Computed values

compound & space group & system & theory & remark & isotropic hyperfine constant a(²⁹Si) [MHz] & ²⁹Si anisotropic HFCC A$_{aniso}$ (A∥ = A$_{iso}$ + 2A_aniso) [MHz] \\
\hline
4H-silicon carbide & P6$_{3}$mc, #186 & $\mathrm{Y_{Si}}$ center, 4H polytype, charge 0, spin 1/2, on the quasi-cubic site of Si, about Cs symmetry, nucleus: Si with 4 C at 1.86 to 1.91 Å, 1.88 Å from the atom with the most spin, mean of 3 alike & r2SCAN on HSE06 geometries & the isotropic part lacks core polarization & 22.5 & 0.61 \\
silicon (Si) & - & ($\mathrm{Au_{Si}}$ + $\mathrm{F_{i}}$) complex, charge 0, spin 1, about Cs symmetry, nucleus: Si with 4 Si at 2.36 Å, 3.72 Å from the atom with the most spin, mean of 2 alike & r2SCAN on HSE06 geometries & the ground state is unsure; the isotropic part lacks core polarization & -8.95 & -1.35 \\